{"compound": "amorphous In-Ga-O with In:Ga = 3:1", "system": "In atom (neighbours O at 2.04, 2.06, 2.12, 2.19 and 2.32 Å; nearest metal In at 3.26 Å; 6.12 Å from the defect) at an O vacancy holding one H (charge 0; as H on metal; the missing O was bonded to 2 In and 2 Ga; nearest metals Ga at 2.0 Å, In at 2.3 Å, Ga at 2.4 Å, In at 2.4 Å and Ga at 3.4 Å)", "method": "LAK on r²SCAN geometries", "remark": "a learned potential made the glass; it may ionize in a larger cell; this form is never the stable one in HSE06", "net s spin on the atom (in its PAW sphere) [electrons]": 0.004, "net p spin on the atom (in its PAW sphere) [electrons]": 0.002, "net d spin on the atom (in its PAW sphere) [electrons]": 0.001}
{"compound": "amorphous Ga-Zn-O with Ga:Zn = 1:1", "system": "O atom (neighbours Ga at 1.86 Å (which has 3 O), Ga at 1.89 Å (4 O), Zn at 2.02 Å (4 O); 3.23 Å from the defect) at an O vacancy holding one H (charge 0; as H on metal; the missing O was bonded to 2 Ga and 1 Zn; nearest metals Zn at 1.8 Å, Ga at 1.9 Å, Ga at 2.1 Å, Zn at 3.4 Å and Ga at 3.5 Å)", "method": "r2SCAN", "remark": "a learned potential made the glass; this form is never the stable one in HSE06", "net s spin on the atom (in its PAW sphere) [electrons]": 0.005, "net p spin on the atom (in its PAW sphere) [electrons]": 0.044}
{"compound": "amorphous Ga2O3", "system": "Ga atom (neighbours O at 1.89, 1.93, 1.96, 1.96 and 2.00 Å; nearest metal Ga at 2.89 Å; 5.22 Å from the defect) at an O vacancy holding two H (charge +1; as one H on metal and a hydroxyl; the missing O was bonded to 3 Ga; nearest metals Ga at 2.0 Å, Ga at 2.2 Å, Ga at 2.6 Å, Ga at 2.7 Å and Ga at 2.9 Å)", "method": "LAK on r²SCAN geometries", "remark": "a learned potential made the glass; this form is never the stable one in HSE06", "net s spin on the atom (in its PAW sphere) [electrons]": 0.004, "net p spin on the atom (in its PAW sphere) [electrons]": 0.005, "net d spin on the atom (in its PAW sphere) [electrons]": 0.002}
{"compound": "a-InGaZnO4 (low density, 5.53 g/cc)", "system": "In atom (neighbours O at 2.08, 2.09, 2.12, 2.16 and 2.18 Å; nearest metal Zn at 2.94 Å; 5.31 Å from the defect) at an O vacancy (charge +1; the missing O was bonded to 3 In and 1 Zn; nearest metals In at 1.9 Å, Zn at 2.2 Å, In at 2.5 Å, In at 2.8 Å and In at 2.9 Å)", "method": "HSE06 on r²SCAN geometries", "remark": "a learned potential made the glass; this form is never the stable one in HSE06", "net s spin on the atom (in its PAW sphere) [electrons]": 0.005, "net p spin on the atom (in its PAW sphere) [electrons]": 0.003, "net d spin on the atom (in its PAW sphere) [electrons]": 0.001}
{"compound": "amorphous In-Ga-Zn-O (In:Ga:Zn = 3:1:1)", "system": "Zn atom (neighbours O at 1.98, 1.98 and 2.00 Å; H at 1.82 Å; nearest metal In at 3.11 Å; 1.82 Å from the defect) at an O vacancy holding two H (charge +1; as two H on metals; the missing O was bonded to 1 In and 3 Zn; nearest metals Zn at 2.0 Å, Zn at 2.1 Å, In at 2.2 Å, Zn at 2.8 Å and Zn at 3.3 Å)", "method": "HSE06 on r²SCAN geometries", "remark": "a learned potential made the glass; the structure isn't a minimum in HSE06; this form is never the stable one in HSE06", "net s spin on the atom (in its PAW sphere) [electrons]": -0.003, "net p spin on the atom (in its PAW sphere) [electrons]": 0.020, "net d spin on the atom (in its PAW sphere) [electrons]": 0.030}
{"compound": "amorphous In-Ga-Zn-O (In:Ga:Zn = 3:2:1)", "system": "In atom (neighbours O at 2.13, 2.16, 2.16 and 2.26 Å; H at 2.32 Å; nearest metal In at 3.20 Å; 2.0 Å from the defect) at an O vacancy holding one H (charge 0; as H on metal; the missing O was bonded to 3 In; nearest metals In at 2.0 Å, In at 2.3 Å, In at 2.5 Å, In at 3.0 Å and In at 3.5 Å)", "method": "HSE06 on r²SCAN geometries", "remark": "a learned potential made the glass; it may ionize in a larger cell; this form is never the stable one in HSE06", "net s spin on the atom (in its PAW sphere) [electrons]": 0.060, "net p spin on the atom (in its PAW sphere) [electrons]": 0.030, "net d spin on the atom (in its PAW sphere) [electrons]": 0.005}
{"compound": "amorphous In-Zn oxide (In:Zn = 1:2)", "system": "Zn atom (neighbours O at 1.94, 1.98, 2.00 and 2.05 Å; H at 1.77 Å; nearest metal Zn at 2.71 Å; 1.77 Å from the defect) at interstitial H (charge 0; as H on metal; nearest metals Zn at 1.8 Å, Zn at 1.8 Å, Zn at 1.9 Å, Zn at 2.8 Å and In at 3.2 Å)", "method": "LAK on r²SCAN geometries", "remark": "a learned potential made the glass; this form is never the stable one in HSE06", "net s spin on the atom (in its PAW sphere) [electrons]": -0.007, "net p spin on the atom (in its PAW sphere) [electrons]": -0.004, "net d spin on the atom (in its PAW sphere) [electrons]": 0.071}
{"compound": "amorphous In-Ga-Zn-O (In:Ga:Zn = 1:1:4)", "system": "Zn atom (neighbours O at 1.94, 1.95 and 1.95 Å; nearest metal Zn at 2.74 Å; 2.08 Å from the defect) at an O vacancy (charge +1; the missing O was bonded to 4 Zn; nearest metals Zn at 2.0 Å, Zn at 2.1 Å, Zn at 2.2 Å, Zn at 3.2 Å and Zn at 3.3 Å)", "method": "LAK on r²SCAN geometries", "remark": "a learned potential made the glass; this form is never the stable one in HSE06", "net s spin on the atom (in its PAW sphere) [electrons]": 0.038, "net p spin on the atom (in its PAW sphere) [electrons]": 0.047, "net d spin on the atom (in its PAW sphere) [electrons]": 0.008}
{"compound": "amorphous In-Ga-Zn-O (In:Ga:Zn = 1:3:6)", "system": "In atom (neighbours O at 2.09, 2.09, 2.13, 2.23 and 2.40 Å; nearest metal Zn at 3.02 Å; 5.68 Å from the defect) at an O vacancy (charge +1; the missing O was bonded to 1 Ga and 2 Zn; nearest metals Zn at 1.8 Å, Ga at 1.8 Å, Ga at 2.8 Å, Zn at 2.9 Å and Zn at 3.4 Å)", "method": "HSE06 on r²SCAN geometries", "remark": "a learned potential made the glass; it may ionize in a larger cell; this form is never the stable one in HSE06", "net s spin on the atom (in its PAW sphere) [electrons]": 0.002, "net p spin on the atom (in its PAW sphere) [electrons]": 0.000, "net d spin on the atom (in its PAW sphere) [electrons]": 0.000}
{"compound": "amorphous In-Zn-O with In:Zn = 2:1", "system": "In atom (neighbours O at 2.12, 2.15, 2.16, 2.17 and 2.19 Å; nearest metal Zn at 3.05 Å; 4.79 Å from the defect) at an O vacancy (charge +1; the missing O was bonded to 2 In and 1 Zn; nearest metals Zn at 2.0 Å, In at 2.0 Å, In at 2.0 Å, In at 3.6 Å and Zn at 3.6 Å)", "method": "HSE06 on r²SCAN geometries", "remark": "a learned potential made the glass; the structure isn't a minimum in HSE06; it may ionize in a larger cell; this form is never the stable one in HSE06", "net s spin on the atom (in its PAW sphere) [electrons]": 0.002, "net p spin on the atom (in its PAW sphere) [electrons]": 0.000, "net d spin on the atom (in its PAW sphere) [electrons]": 0.000}
{"compound": "amorphous In-Ga-O with In:Ga = 1:5", "system": "In atom (neighbours O at 2.06, 2.12, 2.16, 2.17, 2.27 and 2.36 Å; nearest metal Ga at 3.06 Å; 4.3 Å from the defect) at an O vacancy holding one H (charge 0; as H on metal; the missing O was bonded to 1 In and 2 Ga; nearest metals Ga at 1.8 Å, In at 2.1 Å, Ga at 2.7 Å, Ga at 3.5 Å and Ga at 3.6 Å)", "method": "LAK on r²SCAN geometries", "remark": "a learned potential made the glass; it may ionize in a larger cell; this form is never the stable one in HSE06", "net s spin on the atom (in its PAW sphere) [electrons]": 0.005, "net p spin on the atom (in its PAW sphere) [electrons]": 0.001, "net d spin on the atom (in its PAW sphere) [electrons]": 0.000}
{"compound": "amorphous In-Ga-Zn-O (In:Ga:Zn = 2:1:3)", "system": "O atom (neighbours In at 2.13 Å (which has 5 O), In at 2.16 Å (6 O), In at 2.20 Å (4 O), In at 2.32 Å (5 O); 3.13 Å from the defect) at an O vacancy (charge +1; the missing O was bonded to 3 In and 1 Zn; nearest metals Zn at 1.9 Å, In at 2.1 Å, In at 2.6 Å, In at 2.6 Å and In at 3.2 Å)", "method": "HSE06 on r²SCAN geometries", "remark": "a learned potential made the glass; it may ionize in a larger cell; this form is never the stable one in HSE06", "net s spin on the atom (in its PAW sphere) [electrons]": 0.007, "net p spin on the atom (in its PAW sphere) [electrons]": 0.048}
{"compound": "amorphous In-Ga-Zn-O (In:Ga:Zn = 2:3:1)", "system": "Zn atom (neighbours O at 1.99, 2.01, 2.03 and 2.18 Å; nearest metal Ga at 3.15 Å; 2.03 Å from the defect) at an O vacancy (charge +1; the missing O was bonded to 2 Ga and 1 Zn; nearest metals Ga at 1.8 Å, Zn at 2.0 Å, In at 2.5 Å, Ga at 3.0 Å and Zn at 3.2 Å)", "method": "r2SCAN", "remark": "a learned potential made the glass; it may ionize in a larger cell; this form is never the stable one in HSE06", "net s spin on the atom (in its PAW sphere) [electrons]": 0.016, "net p spin on the atom (in its PAW sphere) [electrons]": 0.013, "net d spin on the atom (in its PAW sphere) [electrons]": 0.007}
{"compound": "amorphous In-Ga-Zn oxide (In:Ga:Zn = 1:3:2)", "system": "In atom (neighbours O at 2.04, 2.08, 2.08 and 2.14 Å; H at 2.17 Å; nearest metal Ga at 3.10 Å; 2.17 Å from the defect) at interstitial H (charge 0; as H on metal; nearest metals Zn at 1.6 Å, In at 2.2 Å, Ga at 2.5 Å, Ga at 3.1 Å and Ga at 3.2 Å)", "method": "HSE06 on r²SCAN geometries", "remark": "a learned potential made the glass; the structure isn't a minimum in HSE06; this form is never the stable one in HSE06", "net s spin on the atom (in its PAW sphere) [electrons]": -0.003, "net p spin on the atom (in its PAW sphere) [electrons]": -0.003, "net d spin on the atom (in its PAW sphere) [electrons]": 0.002}
{"compound": "amorphous Ga-Zn-O with Ga:Zn = 1:2", "system": "Zn atom (neighbours O at 1.91, 1.96, 1.99 and 2.03 Å; nearest metal Zn at 2.94 Å; 4.34 Å from the defect) at an O vacancy (charge +1; the missing O was bonded to 1 Ga and 3 Zn; nearest metals Ga at 2.0 Å, Zn at 2.2 Å, Zn at 2.3 Å, Zn at 2.7 Å and Zn at 3.3 Å)", "method": "LAK on r²SCAN geometries", "remark": "a learned potential made the glass; this form is never the stable one in HSE06", "net s spin on the atom (in its PAW sphere) [electrons]": 0.002, "net p spin on the atom (in its PAW sphere) [electrons]": 0.002, "net d spin on the atom (in its PAW sphere) [electrons]": 0.002}
{"compound": "amorphous In-Ga-Zn-O (In:Ga:Zn = 5:1:6)", "system": "In atom (neighbours O at 2.15, 2.15, 2.17, 2.20, 2.20 and 2.31 Å; nearest metal In at 3.13 Å; 5.35 Å from the defect) at an O vacancy (charge +1; the missing O was bonded to 1 In and 2 Zn; nearest metals Zn at 1.9 Å, Zn at 1.9 Å, In at 2.3 Å, Zn at 2.8 Å and Zn at 3.1 Å)", "method": "HSE06 on r²SCAN geometries", "remark": "a learned potential made the glass; it may ionize in a larger cell; this form is never the stable one in HSE06", "net s spin on the atom (in its PAW sphere) [electrons]": 0.004, "net p spin on the atom (in its PAW sphere) [electrons]": 0.002, "net d spin on the atom (in its PAW sphere) [electrons]": 0.001}
{"compound": "amorphous In-Ga-Zn-O (In:Ga:Zn = 4:1:1)", "system": "In atom (neighbours O at 2.15, 2.15, 2.20 and 2.48 Å; nearest metal Zn at 2.93 Å; 3.68 Å from the defect) with the most spin in its sphere at an O vacancy holding one H (charge 0; as H on metal; the missing O was bonded to 3 In and 1 Zn; nearest metals Zn at 1.6 Å, In at 2.1 Å, In at 2.2 Å, In at 3.6 Å and In at 3.6 Å)", "method": "r2SCAN", "remark": "a learned potential made the glass; this form is never the stable one in HSE06", "net s spin on the atom (in its PAW sphere) [electrons]": 0.145, "net p spin on the atom (in its PAW sphere) [electrons]": 0.089, "net d spin on the atom (in its PAW sphere) [electrons]": 0.002}
{"compound": "amorphous In-Ga-Zn-O (In:Ga:Zn = 1:4:1)", "system": "O atom (neighbours Zn at 1.98 Å (which has 4 O), Zn at 1.98 Å (5 O), Ga at 2.13 Å (5 O), In at 2.24 Å (5 O); 3.35 Å from the defect) at an O vacancy (charge +1; the missing O was bonded to 1 In, 1 Ga and 1 Zn; nearest metals Ga at 1.7 Å, In at 2.0 Å, Zn at 2.5 Å, Ga at 3.2 Å and Ga at 3.5 Å)", "method": "r2SCAN", "remark": "a learned potential made the glass; this form is never the stable one in HSE06", "net s spin on the atom (in its PAW sphere) [electrons]": 0.005, "net p spin on the atom (in its PAW sphere) [electrons]": 0.065}
{"compound": "amorphous In-Ga-Zn oxide (In:Ga:Zn = 2:1:1)", "system": "Zn atom (neighbours O at 1.92, 1.94, 1.96 and 2.12 Å; H at 1.73 Å; nearest metal In at 2.93 Å; 1.73 Å from the defect) at interstitial H (charge 0; as H on metal; nearest metals Zn at 1.7 Å, In at 2.5 Å, Ga at 2.6 Å, In at 2.7 Å and In at 2.7 Å)", "method": "HSE06 on r²SCAN geometries", "remark": "a learned potential made the glass; this form is never the stable one in HSE06", "net s spin on the atom (in its PAW sphere) [electrons]": -0.016, "net p spin on the atom (in its PAW sphere) [electrons]": -0.006, "net d spin on the atom (in its PAW sphere) [electrons]": 0.091}
{"compound": "amorphous Ga-Zn-O with Ga:Zn = 2:1", "system": "O atom (neighbours Zn at 1.95 Å (which has 4 O), Zn at 2.03 Å (4 O), Zn at 2.04 Å (3 O), Zn at 2.19 Å (5 O); 2.46 Å from the defect) with the most spin in its sphere at interstitial H (charge 0; as H on metal; nearest metals Zn at 1.7 Å, Zn at 1.8 Å, Zn at 2.1 Å, Ga at 3.3 Å and Ga at 3.5 Å)", "method": "HSE06 on r²SCAN geometries", "remark": "a learned potential made the glass; this form is never the stable one in HSE06", "net s spin on the atom (in its PAW sphere) [electrons]": 0.005, "net p spin on the atom (in its PAW sphere) [electrons]": 0.302}
{"compound": "amorphous In-Zn-O with In:Zn = 1:3", "system": "H atom (neighbours Zn at 1.80 Å (which has 3 O), Zn at 1.81 Å (4 O); nearest O at 2.33 and 2.49 Å) at an O vacancy holding two H (charge +1; as two H on metals; the missing O was bonded to 1 In and 3 Zn; nearest metals In at 1.9 Å, Zn at 2.1 Å, Zn at 2.2 Å, Zn at 2.4 Å and In at 3.3 Å)", "method": "HSE06 on r²SCAN geometries", "remark": "a learned potential made the glass; the structure isn't a minimum in HSE06; this form is never the stable one in HSE06", "net s spin on the atom (in its PAW sphere) [electrons]": 0.205}
{"compound": "amorphous In-Ga-Zn-O (In:Ga:Zn = 1:2:1)", "system": "In atom (neighbours O at 2.11, 2.13, 2.17, 2.17, 2.23 and 2.36 Å; nearest metal Zn at 2.92 Å; 5.3 Å from the defect) at an O vacancy (charge +1; the missing O was bonded to 2 In and 1 Ga; nearest metals Ga at 1.9 Å, In at 2.2 Å, In at 2.3 Å, Zn at 2.9 Å and In at 3.7 Å)", "method": "HSE06 on r²SCAN geometries", "remark": "a learned potential made the glass; this form is never the stable one in HSE06", "net s spin on the atom (in its PAW sphere) [electrons]": 0.002, "net p spin on the atom (in its PAW sphere) [electrons]": 0.002, "net d spin on the atom (in its PAW sphere) [electrons]": 0.001}
{"compound": "amorphous Ga-Zn-O with Ga:Zn = 5:1", "system": "Ga atom (neighbours O at 1.84, 1.84 and 1.94 Å; nearest metal Ga at 3.01 Å; 1.75 Å from the defect) with the most spin in its sphere at an O vacancy (charge +1; the missing O was bonded to 3 Ga; nearest metals Ga at 1.8 Å, Ga at 1.9 Å, Ga at 2.9 Å, Zn at 3.7 Å and Ga at 3.7 Å)", "method": "HSE06 on r²SCAN geometries", "remark": "a learned potential made the glass; this form is never the stable one in HSE06", "net s spin on the atom (in its PAW sphere) [electrons]": 0.164, "net p spin on the atom (in its PAW sphere) [electrons]": 0.127, "net d spin on the atom (in its PAW sphere) [electrons]": 0.001}
{"compound": "amorphous In-Zn oxide (In:Zn = 5:1)", "system": "In atom (neighbours O at 2.09, 2.10, 2.20 and 2.25 Å; nearest metal In at 3.17 Å; 2.09 Å from the defect) with the most spin in its sphere at an O vacancy (charge +1; the missing O was bonded to 3 In; nearest metals In at 2.1 Å, In at 2.5 Å, In at 2.6 Å, In at 3.1 Å and In at 3.3 Å)", "method": "HSE06 on r²SCAN geometries", "remark": "a learned potential made the glass; it may ionize in a larger cell; this form is never the stable one in HSE06", "net s spin on the atom (in its PAW sphere) [electrons]": 0.132, "net p spin on the atom (in its PAW sphere) [electrons]": 0.051, "net d spin on the atom (in its PAW sphere) [electrons]": 0.004}
{"compound": "amorphous In2O3", "system": "In atom (neighbours O at 2.12, 2.18, 2.21 and 2.21 Å; H at 1.80 Å; nearest metal In at 3.26 Å; 1.8 Å from the defect) at an O vacancy holding one H (charge 0; as H on metal; the missing O was bonded to 3 In; nearest metals In at 2.1 Å, In at 2.5 Å, In at 2.5 Å, In at 3.3 Å and In at 3.6 Å)", "method": "r2SCAN", "remark": "a learned potential made the glass; it may ionize in a larger cell; this form is never the stable one in HSE06", "net s spin on the atom (in its PAW sphere) [electrons]": 0.014, "net p spin on the atom (in its PAW sphere) [electrons]": 0.016, "net d spin on the atom (in its PAW sphere) [electrons]": 0.002}
{"compound": "amorphous In-Ga-Zn-O (In:Ga:Zn = 1:1:2)", "system": "In atom (neighbours O at 2.07, 2.13, 2.14, 2.18 and 2.21 Å; nearest metal In at 3.05 Å; 4.52 Å from the defect) at an O vacancy (charge +1; the missing O was bonded to 2 In and 2 Zn; nearest metals Zn at 2.0 Å, In at 2.1 Å, In at 2.3 Å, Zn at 2.4 Å and In at 3.2 Å)", "method": "r2SCAN", "remark": "a learned potential made the glass; this form is never the stable one in HSE06", "net s spin on the atom (in its PAW sphere) [electrons]": 0.004, "net p spin on the atom (in its PAW sphere) [electrons]": 0.001, "net d spin on the atom (in its PAW sphere) [electrons]": 0.000}
{"compound": "amorphous In-Ga-O with In:Ga = 2:1", "system": "O atom (neighbours In at 2.12 Å (which has 5 O), In at 2.19 Å (5 O), In at 2.27 Å (5 O), In at 2.45 Å (6 O); 3.26 Å from the defect) at an O vacancy (charge +1; the missing O was bonded to 4 In; nearest metals In at 2.1 Å, In at 2.2 Å, In at 2.3 Å, In at 2.7 Å and Ga at 3.6 Å)", "method": "HSE06 on r²SCAN geometries", "remark": "a learned potential made the glass; this form is never the stable one in HSE06", "net s spin on the atom (in its PAW sphere) [electrons]": 0.007, "net p spin on the atom (in its PAW sphere) [electrons]": 0.072}
{"compound": "amorphous In-Ga-Zn-O (In:Ga:Zn = 4:2:3)", "system": "O atom (neighbours Zn at 1.89 Å (which has 4 O), Zn at 2.00 Å (4 O), In at 2.11 Å (4 O), In at 2.35 Å (6 O); 3.77 Å from the defect) at an O vacancy holding one H (charge 0; as H on metal; the missing O was bonded to 2 In and 1 Zn; nearest metals In at 1.8 Å, Zn at 2.0 Å, In at 2.2 Å, In at 3.5 Å and Ga at 3.5 Å)", "method": "HSE06 on r²SCAN geometries", "remark": "a learned potential made the glass; it may ionize in a larger cell; this form is never the stable one in HSE06", "net s spin on the atom (in its PAW sphere) [electrons]": 0.007, "net p spin on the atom (in its PAW sphere) [electrons]": 0.058}